Computed values

Crystal & Case & Theory & Remark & Result \\
\hline
InGaZnO4 (amorphous, quench rate = 270 K/ps) & Zn atom (bonded to 4 O; 3.20 Å from the defect) at an O vacancy (charge 0; the missing O was bonded to 2 Ga and 1 Zn; nearest metals Zn at 1.6 Å, Ga at 1.8 Å, Ga at 1.8 Å, Zn at 3.2 Å and In at 3.4 Å) & HSE06 on r2SCAN geometries & such values missed their lab check; a learned potential made the glass & C_Q(⁶⁷Zn) 21.3 MHz \\
a-GaZnO (Ga:Zn = 1:5) & Zn atom (bonded to 4 O; 3.47 Å from the defect) at interstitial H (charge +1; as a hydroxyl; nearest metals Ga at 2.3 Å, Zn at 2.6 Å, Ga at 2.7 Å, Zn at 2.9 Å and Zn at 3.1 Å) & r2SCAN & such values missed their lab check; a learned potential made the glass & C_Q(⁶⁷Zn) -24.4 MHz; electric field gradient asymmetry parameter 0.60 \\